Relaxed structures from a DFT study of an O vacancy near the interface of amorphous Y2O3 on amorphous SiO2

They can include metastable forms and reference structures, such as a clean host or a free molecule. Learned potentials proposed many of the starting structures, and made any amorphous part.

A periodic cell (O129Si35Y40, charge +1, net moment 1 μB), relaxed in r2SCAN:
204
Lattice="11 0 0 0 11 0 0 0 24.2653" pbc="T T T"
Y 1.206 0.938 0.018
Si 1.227 5.889 0.168
Y 9.06 6.678 0.439
O 10.777 5.248 0.526
Y 7.289 9.629 0.451
Si 4.273 0.87 0.617
O 10.407 2.265 0.59
O 1.239 7.424 0.725
O 6.935 7.522 0.676
O 8.714 0.248 1.039
O 5.69 0.26 1.018
O 2.391 5.184 1.068
O 5.52 4.551 1.25
Y 5.096 6.657 1.173
O 9.121 8.579 1.438
O 7.946 3.071 1.733
O 3.793 8.352 1.74
O 3.302 1.526 1.778
O 0.805 0.021 1.923
Y 3.749 3.706 2.099
Y 10.101 3.963 2.312
O 8.654 5.846 2.397
Y 7.102 1.062 2.643
O 6.803 9.65 2.621
Y 2.048 6.989 2.829
Y 10.112 9.966 2.777
Y 7.588 7.728 3.133
O 5.549 2.66 3.152
Y 6.928 4.422 3.234
O 5.846 6.421 3.313
Y 1.862 1.024 3.49
O 0.466 2.78 3.603
O 3.299 5.128 3.706
O 0.632 8.497 3.726
Y 4.746 9.387 3.681
O 0.477 5.619 3.784
O 8.841 0.516 3.957
O 9.005 8.749 4.446
O 5.993 0.321 4.495
O 8.834 3.881 4.455
O 3.303 7.856 4.501
O 3.233 10.667 4.538
Y 10.302 7.06 4.912
O 2.955 2.46 4.958
Y 9.944 2.017 5.137
Y 1.69 4.283 5.073
Y 5.104 2.164 5.23
Y 4.57 6.191 5.245
O 6.289 8.347 5.242
O 0.59 0.294 5.328
O 5.998 4.284 5.412
Y 1.824 9.247 5.411
Y 7.574 10.228 5.378
Y 7.909 4.418 6.547
O 8.834 6.45 6.488
O 8.185 2.091 6.583
O 0.493 2.941 6.585
O 3.001 5.311 6.615
O 0.619 7.601 6.587
Y 2.136 1.336 6.761
O 4.364 1.425 7.299
O 4.269 8.007 7.324
Y 6.628 7.802 7.434
O 6.647 10.387 7.443
O 2.133 10.232 7.491
O 6.541 5.673 8.033
Y 2.358 6.949 7.961
Y 4.404 10.051 8.19
Y 7.638 1.123 8.405
Y 10.011 6.734 8.355
O 8.968 8.871 8.393
Y 0.023 10.009 8.357
O 9.068 4.447 8.594
Y 10.934 3.231 8.669
Y 4.26 3.02 8.775
O 0.863 5.305 8.778
O 2.166 2.164 8.948
O 9.905 1.111 8.954
O 0.592 8.14 9.166
O 6.42 2.762 9.445
O 5.946 8.617 9.436
Y 7.256 4.88 9.89
O 3.457 9.893 10.23
O 8.627 6.83 10.315
O 2.777 7.043 10.279
Y 7.835 9.061 10.32
O 0.757 10.646 10.353
O 7.74 0.243 10.518
O 3.673 4.171 10.645
Y 2.563 0.831 10.806
Y 1.673 5.225 10.754
O 0.224 3.393 10.965
Y 9.92 0.741 11.135
O 5.555 6.019 11.084
Y 4.612 8.091 11.107
Y 1.299 8.605 11.12
O 0.007 6.552 11.498
Y 6.274 1.659 11.564
O 9.815 9.458 11.592
Si 9.42 6.413 11.683
Si 4.719 4.802 11.761
O 8.813 4.907 11.9
O 8.366 2.331 12.093
O 5.786 3.682 12.156
O 4.207 0.995 12.449
O 0.911 1.434 12.425
O 6.419 9.089 12.355
Si 0.548 2.986 12.518
O 3.047 8.476 12.745
Si 8.792 3.626 12.945
O 8.924 7.377 12.913
O 1.708 4.055 12.977
O 3.738 5.47 12.951
Si 9.559 8.872 13.079
O 10.292 3.332 13.473
O 0.036 8.717 13.736
Si 6.895 9.765 13.748
O 6.258 0.318 13.813
O 8.541 9.908 13.787
Si 4.591 0.54 13.944
Si 2.428 5.225 13.881
O 1.378 6.472 13.988
O 7.892 4.064 14.183
Si 3.46 8.668 14.287
O 4.103 10.118 14.474
Si 0.871 7.798 14.806
O 4.481 7.528 14.852
O 4.061 1.587 15.053
O 6.597 8.943 15.112
O 6.833 6.317 15.155
O 2.158 8.631 15.251
O 2.692 4.809 15.402
Si 7.362 4.835 15.491
Si 5.916 7.561 15.623
O 0.071 4.296 15.989
O 6.124 3.981 16.056
O 10.982 7.551 16.113
O 1.937 2.592 16.403
Si 1.627 4.164 16.45
Si 3.322 1.78 16.49
O 8.578 4.878 16.572
O 9.353 2.351 16.835
Si 9.813 3.897 16.944
O 2.871 0.42 17.225
O 6.852 1.705 17.268
Si 5.895 3.036 17.335
O 5.767 7.509 17.251
O 4.339 2.66 17.376
Si 10.576 7.917 17.641
O 9.074 8.503 17.618
Si 8.368 1.585 17.876
O 1.735 4.913 17.886
O 4.165 9.378 17.964
O 8.932 0.095 18.095
O 6.784 9.732 18.09
Si 5.566 8.703 18.344
O 0.509 8.983 18.425
O 10.33 4.07 18.48
O 10.67 6.571 18.488
Si 8.335 9.653 18.481
Si 3.426 10.687 18.544
O 6.3 3.854 18.675
Si 0.428 5.198 18.838
O 4.442 0.724 19.254
O 8.329 2.316 19.326
O 2.369 10.202 19.666
Si 7.129 3.222 19.922
O 5.582 8.431 19.948
Si 1.092 9.249 19.922
O 8.479 9.281 20.063
O 0.872 5.255 20.373
Si 4.959 1.157 20.719
O 1.386 7.851 20.713
O 6.114 2.285 20.752
O 7.711 4.391 20.849
O 0.043 10.085 20.84
O 3.287 6.062 21.04
Si 1.708 6.336 21.242
O 8.374 6.912 21.327
O 5.608 10.824 21.328
Si 5.435 9.209 21.398
O 3.726 1.793 21.544
Si 8.281 8.518 21.457
O 5.871 6.115 21.653
Si 7.419 5.668 21.791
Si 4.376 5.808 22.211
O 4.154 8.828 22.196
O 6.88 8.896 22.212
Si 10.677 10.043 22.424
O 4.413 4.193 22.53
O 9.408 8.975 22.569
Si 3.643 2.787 22.825
O 1.325 6.103 22.792
O 10.198 0.474 23.051
O 7.781 5.269 23.313
O 0.982 9.763 23.282
O 8.023 1.879 23.361
O 2.222 2.755 23.498
O 4.021 6.62 23.54
Y 2.842 8.716 23.933
O 4.735 2.196 23.961
Y 6.805 3.421 24.122
O 3.287 10.901 24.093
Si 9.26 1.339 24.194

A periodic cell (O129Si35Y40, charge +2), relaxed in r2SCAN:
204
Lattice="11 0 0 0 11 0 0 0 24.2653" pbc="T T T"
Y 1.214 0.915 0.036
Si 1.246 5.889 0.176
Y 9.07 6.641 0.399
Y 7.292 9.596 0.428
O 10.803 5.226 0.529
Si 4.282 0.839 0.638
O 10.407 2.24 0.617
O 1.241 7.418 0.748
O 6.931 7.492 0.669
O 5.699 0.215 1.022
O 8.727 0.204 1.054
O 2.415 5.196 1.09
Y 5.086 6.626 1.164
O 5.525 4.523 1.268
O 9.123 8.532 1.425
O 3.314 1.485 1.81
O 7.959 3.023 1.752
O 3.791 8.312 1.772
O 0.799 10.993 1.946
Y 3.746 3.668 2.09
Y 10.104 3.932 2.292
O 8.648 5.79 2.354
O 6.805 9.6 2.622
Y 7.112 1.001 2.65
Y 2.041 6.972 2.846
Y 10.108 9.919 2.77
O 5.558 2.61 3.135
Y 7.6 7.674 3.086
Y 6.936 4.371 3.227
O 5.845 6.381 3.333
Y 1.868 0.976 3.516
O 0.492 2.773 3.625
Y 4.756 9.323 3.693
O 3.288 5.075 3.759
O 0.475 5.594 3.81
O 0.623 8.466 3.773
O 8.849 0.465 3.994
O 8.994 8.676 4.429
O 6.012 0.253 4.515
O 8.85 3.891 4.482
O 3.294 7.791 4.546
O 3.258 10.62 4.567
Y 10.285 7.013 4.94
O 2.942 2.424 4.952
Y 9.959 1.988 5.144
Y 1.659 4.221 5.061
Y 5.091 2.092 5.195
Y 4.587 6.119 5.222
O 6.263 8.289 5.295
O 0.608 0.284 5.378
O 5.996 4.213 5.415
Y 1.83 9.223 5.442
Y 7.59 10.143 5.403
Y 7.911 4.377 6.547
O 8.293 2.14 6.636
O 0.499 2.953 6.602
O 8.736 6.48 6.574
O 0.659 7.485 6.589
Y 2.161 1.373 6.809
O 3.225 5.042 6.894
O 4.376 1.604 7.313
O 4.25 7.956 7.334
Y 6.555 7.613 7.442
O 6.675 10.487 7.444
O 2.175 10.254 7.505
O 6.321 5.457 8.043
Y 2.366 6.953 8.008
Y 4.498 10.098 8.055
Y 7.662 1.181 8.419
Y 4.236 3.57 8.369
Y 10.026 6.777 8.382
O 9.062 8.957 8.39
Y 0.069 10.07 8.393
O 9.029 4.451 8.63
Y 10.924 3.272 8.684
O 0.867 5.339 8.8
O 9.979 1.142 9.02
O 2.246 2.3 8.951
O 0.617 8.177 9.163
O 6.002 8.583 9.341
O 6.321 2.711 9.444
Y 7.212 4.826 9.935
O 3.847 10.287 10.111
Y 7.853 9.114 10.242
O 8.58 6.855 10.272
O 2.756 7.149 10.293
O 0.859 10.646 10.41
O 7.766 0.295 10.519
O 3.736 4.296 10.511
Y 2.567 0.953 10.735
Y 1.694 5.258 10.769
O 0.241 3.464 10.97
O 5.556 6.178 11.048
Y 4.624 8.244 11.033
Y 9.946 0.759 11.18
Y 1.17 8.572 11.203
Y 6.336 1.733 11.546
O 10.953 6.57 11.463
Si 9.361 6.442 11.649
O 9.823 9.464 11.563
Si 4.746 4.922 11.672
O 8.781 4.935 11.883
O 5.885 3.832 11.979
O 8.393 2.364 12.115
O 6.399 9.179 12.289
O 4.23 1.198 12.387
O 0.898 1.493 12.416
Si 0.547 3.048 12.523
O 3.018 8.615 12.639
O 3.754 5.487 12.902
O 8.865 7.412 12.874
Si 8.79 3.679 12.959
O 1.727 4.099 12.971
Si 9.515 8.895 13.054
O 10.297 3.417 13.476
O 6.25 0.408 13.748
O 10.993 8.716 13.707
Si 6.867 9.844 13.691
O 8.519 9.971 13.725
Si 4.585 0.666 13.874
Si 2.457 5.276 13.864
O 1.428 6.55 13.917
O 7.866 4.111 14.177
Si 3.441 8.778 14.189
O 4.087 10.228 14.346
O 4.458 7.624 14.737
Si 0.883 7.844 14.779
O 4.05 1.666 15.017
O 6.57 9.013 15.047
O 6.795 6.373 15.109
O 2.147 8.742 15.16
O 2.678 4.892 15.397
Si 7.34 4.902 15.483
Si 5.878 7.629 15.553
O 0.053 4.359 15.983
O 6.112 4.045 16.059
O 0.045 7.57 16.107
O 1.922 2.651 16.347
Si 1.611 4.221 16.436
Si 3.306 1.839 16.459
O 8.566 4.952 16.551
O 9.321 2.412 16.817
Si 9.79 3.955 16.934
O 2.856 0.483 17.2
O 6.83 1.745 17.243
O 5.704 7.569 17.175
O 4.318 2.72 17.345
Si 5.879 3.08 17.326
Si 10.605 7.95 17.628
O 9.112 8.553 17.568
Si 8.347 1.619 17.854
O 1.722 4.94 17.886
O 4.172 9.464 17.936
O 8.918 0.13 18.067
O 6.798 9.733 18.062
Si 5.55 8.74 18.305
O 0.541 9.004 18.42
O 10.305 4.113 18.472
O 10.666 6.607 18.48
Si 8.348 9.674 18.451
Si 3.417 10.757 18.526
O 6.277 3.874 18.68
Si 0.414 5.229 18.838
O 4.411 0.815 19.238
O 8.305 2.327 19.313
O 2.38 10.244 19.657
Si 7.114 3.236 19.918
O 5.557 8.437 19.906
Si 1.119 9.269 19.919
O 8.495 9.267 20.028
O 0.853 5.286 20.376
Si 4.944 1.185 20.714
O 1.427 7.87 20.71
O 6.103 2.311 20.772
O 7.719 4.402 20.835
O 0.059 10.088 20.843
O 3.286 6.031 21.046
Si 1.715 6.349 21.241
O 5.585 10.827 21.271
O 8.377 6.916 21.351
Si 8.28 8.527 21.433
Si 5.421 9.213 21.361
O 3.721 1.793 21.579
O 5.871 6.11 21.655
Si 7.42 5.664 21.788
Si 4.379 5.795 22.214
O 4.158 8.828 22.188
O 6.873 8.911 22.174
Si 10.683 10.04 22.422
O 4.425 4.186 22.573
O 9.396 8.992 22.556
O 1.337 6.127 22.801
Si 3.65 2.78 22.863
O 10.215 0.47 23.066
O 7.777 5.241 23.308
O 0.98 9.745 23.291
O 8.019 1.838 23.39
O 4.023 6.62 23.538
O 2.241 2.752 23.566
Y 2.845 8.7 23.923
O 4.742 2.177 23.997
Y 6.808 3.393 24.125
O 3.288 10.879 24.111
Si 9.266 1.308 24.214

A periodic cell (O129Si35Y40), relaxed in r2SCAN:
204
Lattice="11 0 0 0 11 0 0 0 24.2653" pbc="T T T"
Y 1.21 0.959 0.005
Si 1.225 5.893 0.157
Y 9.059 6.699 0.438
O 10.77 5.265 0.508
Y 7.299 9.649 0.46
Si 4.271 0.89 0.6
O 10.407 2.289 0.554
O 6.947 7.543 0.646
O 1.249 7.433 0.701
O 5.684 0.285 1.028
O 8.719 0.274 1.018
O 2.388 5.18 1.041
O 5.513 4.567 1.227
Y 5.115 6.679 1.162
O 9.136 8.597 1.445
O 3.285 1.563 1.733
O 7.937 3.083 1.699
O 3.809 8.379 1.697
O 0.807 0.058 1.903
Y 3.75 3.73 2.106
Y 10.084 3.979 2.302
O 8.637 5.856 2.373
Y 7.117 1.092 2.644
O 6.825 9.665 2.603
Y 2.068 7.038 2.812
Y 10.135 9.994 2.78
O 5.546 2.681 3.139
Y 6.922 4.442 3.222
Y 7.613 7.748 3.155
O 5.86 6.454 3.29
Y 1.867 1.065 3.478
O 0.457 2.811 3.574
O 3.304 5.183 3.664
O 0.691 8.571 3.708
Y 4.778 9.437 3.656
O 0.48 5.681 3.753
O 8.858 0.526 3.937
O 8.805 3.83 4.392
O 6.022 0.355 4.485
O 3.344 7.919 4.458
O 9.027 8.781 4.457
O 3.273 10.731 4.488
O 2.961 2.522 4.918
Y 10.383 7.148 4.932
Y 1.669 4.325 5.039
Y 9.944 2.03 5.126
Y 5.105 2.195 5.236
Y 4.558 6.229 5.218
O 6.307 8.391 5.219
O 0.619 0.33 5.292
O 6.001 4.33 5.39
Y 1.893 9.315 5.412
Y 7.589 10.272 5.398
O 9.03 6.313 6.413
Y 7.923 4.428 6.537
O 2.885 5.495 6.482
O 8.16 2.065 6.554
O 0.478 2.978 6.554
O 0.624 7.803 6.616
Y 2.133 1.392 6.765
O 4.341 1.428 7.249
O 4.237 8.086 7.343
O 6.625 10.386 7.446
Y 6.505 7.923 7.455
O 2.14 10.296 7.502
O 6.666 5.804 7.997
Y 2.332 7.004 7.967
Y 0.023 9.97 8.332
Y 4.36 10.158 8.307
Y 7.614 1.134 8.421
Y 9.972 6.709 8.361
O 8.933 8.841 8.38
O 9.067 4.438 8.593
Y 10.931 3.216 8.655
O 0.844 5.314 8.746
O 9.887 1.106 8.916
O 2.108 2.145 8.943
Y 4.288 2.834 8.907
O 0.568 8.114 9.192
O 6.482 2.826 9.434
O 5.897 8.658 9.497
Y 7.26 4.909 9.86
O 8.639 6.834 10.345
O 2.778 7.004 10.286
Y 7.831 9.051 10.328
O 3.319 9.77 10.308
O 0.718 10.63 10.337
O 7.758 0.221 10.517
O 3.644 4.127 10.672
Y 1.667 5.195 10.716
Y 2.566 0.778 10.85
O 0.191 3.379 10.957
Y 9.913 0.735 11.104
O 5.548 5.957 11.099
Y 4.595 8.038 11.148
Y 1.321 8.606 11.114
O 0.017 6.506 11.521
Y 6.218 1.596 11.554
O 9.793 9.447 11.612
Si 9.43 6.39 11.704
Si 4.698 4.745 11.778
O 8.783 4.896 11.903
O 8.35 2.306 12.081
O 5.717 3.603 12.22
O 0.883 1.427 12.434
O 6.429 9.048 12.392
O 4.174 0.906 12.512
Si 0.521 2.979 12.508
O 3.059 8.437 12.806
Si 8.767 3.599 12.927
O 8.953 7.348 12.95
O 1.687 4.042 12.969
O 3.725 5.463 12.957
Si 9.566 8.854 13.094
O 10.27 3.334 13.469
O 0.052 8.718 13.744
Si 6.905 9.727 13.781
O 8.549 9.868 13.837
O 6.256 0.269 13.858
Si 2.411 5.206 13.869
Si 4.593 0.486 13.998
O 1.356 6.444 14.014
O 7.872 4.028 14.179
Si 3.46 8.63 14.346
O 4.1 10.079 14.571
Si 0.861 7.78 14.813
O 4.478 7.486 14.914
O 4.09 1.56 15.101
O 6.6 8.908 15.148
O 6.839 6.29 15.169
O 2.151 8.584 15.302
O 2.694 4.774 15.387
Si 7.359 4.801 15.483
Si 5.924 7.526 15.652
O 0.077 4.269 15.98
O 6.114 3.962 16.062
O 10.944 7.543 16.108
O 1.945 2.574 16.43
Si 1.633 4.146 16.441
Si 3.332 1.764 16.519
O 8.577 4.842 16.565
O 9.366 2.325 16.835
Si 9.82 3.873 16.933
O 2.872 0.403 17.248
O 6.856 1.695 17.279
Si 5.896 3.025 17.345
O 5.792 7.474 17.285
O 4.341 2.647 17.416
Si 10.563 7.906 17.638
O 9.057 8.484 17.638
Si 8.374 1.573 17.878
O 1.737 4.913 17.87
O 4.16 9.338 17.97
O 8.932 0.082 18.096
O 6.776 9.73 18.091
Si 5.572 8.684 18.352
O 0.499 8.976 18.417
O 10.339 4.057 18.469
O 10.67 6.561 18.486
Si 8.325 9.646 18.486
Si 3.434 10.654 18.552
O 6.317 3.853 18.675
Si 0.433 5.188 18.826
O 4.471 0.672 19.257
O 8.346 2.31 19.324
O 2.369 10.182 19.669
Si 7.146 3.219 19.919
Si 1.082 9.239 19.914
O 5.598 8.431 19.956
O 8.469 9.291 20.071
O 0.883 5.242 20.36
Si 4.979 1.143 20.713
O 6.128 2.276 20.738
O 1.369 7.841 20.702
O 7.726 4.389 20.844
O 0.037 10.083 20.828
O 3.29 6.075 21.023
Si 1.709 6.33 21.231
O 8.379 6.913 21.313
O 5.634 10.825 21.347
Si 5.446 9.209 21.404
O 3.736 1.791 21.51
Si 8.284 8.517 21.461
O 5.876 6.112 21.629
Si 7.425 5.669 21.782
Si 4.38 5.813 22.194
O 4.15 8.835 22.177
O 6.885 8.886 22.22
Si 10.679 10.051 22.415
O 4.412 4.196 22.493
O 9.416 8.973 22.565
Si 3.645 2.789 22.791
O 1.326 6.097 22.778
O 10.196 0.483 23.028
O 8.026 1.896 23.328
O 7.78 5.278 23.304
O 0.987 9.777 23.268
O 2.216 2.76 23.438
O 4.034 6.625 23.522
O 4.739 2.199 23.922
Y 2.849 8.727 23.921
Y 6.801 3.43 24.113
O 3.295 10.913 24.072
Si 9.26 1.359 24.169

A periodic cell (O129Si35Y40, charge +1, net moment 1 μB), relaxed in r2SCAN:
204
Lattice="11 0 0 0 11 0 0 0 24.2653" pbc="T T T"
Y 1.255 0.916 0.034
Si 1.272 5.854 0.208
Y 7.323 9.591 0.437
Y 9.093 6.628 0.465
Si 4.331 0.863 0.598
O 10.459 2.226 0.647
O 10.822 5.21 0.567
O 6.965 7.474 0.671
O 1.28 7.39 0.762
O 8.751 0.211 1.031
O 5.771 0.281 0.962
O 2.439 5.153 1.121
Y 5.119 6.629 1.193
O 5.54 4.516 1.297
O 9.148 8.545 1.44
O 3.377 1.51 1.777
O 7.983 3.044 1.758
O 3.819 8.315 1.784
O 0.883 10.964 1.929
Y 3.794 3.674 2.203
Y 10.147 3.92 2.366
O 8.691 5.826 2.44
O 6.776 9.6 2.58
Y 7.137 1.004 2.653
Y 10.174 9.925 2.777
Y 2.091 6.952 2.869
Y 7.601 7.708 3.127
O 5.605 2.615 3.188
Y 6.971 4.388 3.255
O 5.858 6.389 3.354
Y 1.93 0.981 3.506
O 0.517 2.741 3.666
O 3.303 5.106 3.823
O 0.501 5.546 3.787
O 0.651 8.429 3.756
Y 4.805 9.341 3.768
O 8.892 0.47 3.93
O 9.034 8.693 4.421
O 6.082 0.254 4.522
O 8.89 3.864 4.49
O 3.326 7.806 4.549
O 3.308 10.633 4.659
O 3.016 2.442 4.932
Y 10.295 6.976 4.892
Y 1.674 4.196 5.082
O 0.689 0.275 5.226
Y 9.943 1.906 5.206
Y 5.195 2.084 5.267
Y 4.625 6.157 5.299
O 6.326 8.291 5.296
O 6.001 4.267 5.413
Y 1.829 9.207 5.44
Y 7.716 10.194 5.445
O 8.015 2.155 6.535
Y 7.896 4.391 6.54
O 8.777 6.467 6.519
O 0.677 7.394 6.548
O 0.5 2.887 6.625
Y 2.164 1.31 6.75
O 3.227 5.005 6.949
O 4.345 1.553 7.331
O 4.179 7.961 7.303
Y 6.74 7.739 7.44
O 6.587 10.4 7.442
O 2.034 10.241 7.508
O 6.434 5.575 8.031
Y 2.336 6.91 7.993
Y 4.442 10.021 8.066
Y 7.668 1.093 8.344
Y 10.898 10.068 8.325
Y 4.139 3.48 8.417
Y 9.987 6.703 8.37
O 8.835 8.745 8.406
O 9.041 4.423 8.611
Y 10.937 3.231 8.71
O 0.859 5.295 8.833
O 2.229 2.26 8.954
O 9.91 1.179 9.068
O 0.508 8.166 9.118
O 6.289 2.7 9.445
O 5.93 8.567 9.379
Y 7.196 4.825 9.896
O 3.696 10.173 10.13
O 8.558 6.785 10.316
O 2.698 7.123 10.274
Y 7.77 9.031 10.327
O 0.754 10.645 10.372
O 7.722 0.23 10.516
O 3.69 4.238 10.556
Y 2.494 0.893 10.724
Y 1.666 5.24 10.803
O 0.241 3.426 11
O 5.515 6.118 11.05
Y 4.554 8.183 11.037
Y 1.127 8.577 11.122
Y 9.881 0.722 11.194
Y 6.304 1.714 11.505
O 10.94 6.551 11.497
O 9.795 9.413 11.582
Si 4.716 4.868 11.697
Si 9.35 6.389 11.681
O 8.785 4.877 11.912
O 5.838 3.781 12.047
O 8.349 2.313 12.144
O 6.338 9.115 12.327
O 4.201 1.142 12.36
O 0.887 1.437 12.437
Si 0.537 2.991 12.548
O 2.957 8.545 12.656
O 3.714 5.468 12.912
O 8.842 7.364 12.903
Si 8.771 3.622 12.98
O 1.702 4.049 13.02
Si 9.491 8.85 13.075
O 10.275 3.333 13.499
Si 6.826 9.808 13.706
O 8.478 9.927 13.726
O 6.214 0.37 13.753
O 10.951 8.689 13.759
Si 4.549 0.626 13.851
Si 2.431 5.24 13.887
O 1.387 6.498 13.961
O 7.867 4.079 14.207
Si 3.406 8.733 14.192
O 4.046 10.189 14.328
O 4.437 7.593 14.756
Si 0.858 7.808 14.801
O 4.008 1.626 14.998
O 6.785 6.353 15.122
O 6.54 8.994 15.078
O 2.127 8.699 15.183
O 2.684 4.861 15.419
Si 7.336 4.884 15.498
Si 5.857 7.603 15.569
O 0.053 4.347 15.997
O 6.104 4.035 16.08
O 0.037 7.53 16.143
O 1.909 2.627 16.371
Si 3.292 1.806 16.452
Si 1.609 4.2 16.455
O 8.561 4.939 16.57
O 9.327 2.401 16.829
Si 9.79 3.946 16.949
O 2.848 0.455 17.207
O 5.701 7.537 17.195
O 6.834 1.734 17.252
O 4.315 2.683 17.33
Si 5.87 3.059 17.336
O 9.119 8.544 17.592
Si 10.609 7.932 17.657
Si 8.349 1.615 17.866
O 1.721 4.926 17.901
O 4.177 9.439 17.929
O 8.913 0.125 18.086
O 6.801 9.71 18.066
Si 5.552 8.718 18.315
O 0.552 8.989 18.437
O 10.309 4.104 18.486
O 10.667 6.596 18.523
Si 8.349 9.665 18.467
Si 3.425 10.731 18.528
O 6.252 3.852 18.696
Si 0.419 5.216 18.862
O 4.435 0.783 19.227
O 8.311 2.342 19.315
O 2.4 10.214 19.668
Si 7.109 3.232 19.932
O 5.556 8.431 19.916
Si 1.128 9.253 19.939
O 8.497 9.269 20.043
O 0.874 5.264 20.394
Si 4.945 1.17 20.709
O 1.407 7.853 20.734
O 6.123 2.276 20.774
O 7.698 4.409 20.842
O 0.074 10.09 20.85
O 3.298 6.064 21.059
Si 1.72 6.335 21.271
O 5.562 10.813 21.292
O 8.386 6.916 21.357
Si 5.42 9.196 21.379
O 3.714 1.813 21.53
Si 8.29 8.527 21.451
O 5.883 6.135 21.685
Si 7.427 5.67 21.813
Si 4.386 5.813 22.232
O 4.161 8.793 22.202
O 6.879 8.911 22.18
Si 10.706 10.042 22.434
O 4.423 4.199 22.536
O 9.408 9.005 22.562
Si 3.653 2.792 22.826
O 1.35 6.082 22.824
O 10.255 0.48 23.065
O 7.799 5.239 23.324
O 1.003 9.731 23.294
O 8.096 1.899 23.374
O 2.239 2.747 23.51
O 4.029 6.608 23.571
O 4.765 2.184 23.926
Y 2.868 8.696 23.969
O 3.336 10.88 24.098
Si 9.31 1.325 24.218
Y 6.83 3.387 24.151
